Computed values

Formula, Symmetry, Case, Theory, Remark, Result
gaseous Ge(OH)(OtBu), -, name: (tert-butoxo)(hydroxo)germanium, ωB97M-V//ωB97X-D3(BJ), not checked against measurements, vertical ionization energy 9.40 eV; AIE 9.02 eV; EA_adiab 0.12 eV; vertical detachment energy of the anion 0.53 eV
gas-phase reaction ZnCl(NH2) → ZnCl + NH2, -, -, PBE0-D3(BJ), -, "Zn-N internuclear distance to the outgoing ligand in the undissociated reactant 1.801 angstrom; total Wiberg-Mayer bond order to the leaving ligand 0.59; relaxed stretching force constant of the bond being broken 307 N/m; Q_Bader(L), L = leaving ligand, reactant geometry -0.49 e; electronic bond dissociation energy without fragment relaxation 346 kJ/mol"
"bare Si0.5Ge0.5(100), with buckled dimers (p(2×2))", -, "recoil ejection of Ge from the surface, kick 25° from the outward normal at a random open azimuth to the Ge atom, which has 2 Ge-Ge and 1 Ge-Si bonds to the surface and is outermost, 1.22 nm² cell at 0 K", HSE06 on r2SCAN geometries, not checked against measurements, frozen-geometry removal energy E_rem of neutral Ge 5.56 eV
single gas-phase pair of neutral P and Ar atoms, -, "lowest electronic state found, head-on collision, by centre-of-mass energy", scalar-relativistic Hartree-Fock, not checked against measurements, closest-approach distance at 1000 eV 0.4346 angstrom; closest-approach distance at 3000 eV 0.270 angstrom
zinc-blende InP, F-43m, "La on In's site, neutral, 1e20 defects/cm³", PBEsol (partly with r2SCAN force constants) + T-matrix and Boltzmann transport, "the same calculation in r2SCAN missed its lab check; from a small supercell, whose images affect the defect strongly", lattice thermal conductivity κ_L at 200 K 22.3 W/(m·K); lattice thermal conductivity κ_L at 400 K 13.0 W/(m·K); lattice thermal conductivity κ_L at 600 K 9.07 W/(m·K)
InGaZnO4 in the amorphous phase, -, "Zn atom (bonded to 4 O; 3.83 Å from the defect) at an O vacancy holding two H (charge +2; as one H on metal and a hydroxyl; the missing O was bonded to 1 In, 1 Ga and 1 Zn; nearest metals Zn at 1.9 Å, Ga at 2.0 Å, In at 2.5 Å, Ga at 2.7 Å and Ga at 3.1 Å)", LAK on r2SCAN geometries, such values missed their lab check; a learned potential made the glass, zinc-67 quadrupolar coupling C_Q 21.2 MHz
the gas-phase dissociation TiF(OH)3 → TiF(OH)2 + OH, -, -, B2GP-PLYP-D3(BJ)//ωB97X-D3(BJ), not checked against measurements, bond cleavage energy at 0 K 4.54 eV
"Cu(100) surface carrying 7.9 adsorbed chlorine atoms per nm², with no termination before adsorption", -, "reaction Cl(g) → Cl(surface), 1.01 nm² cell", rev-vdW-DF2//r2SCAN+rVV10, r2SCAN+rVV10 missed its lab check, average reaction energy from zero to this coverage -3.46 eV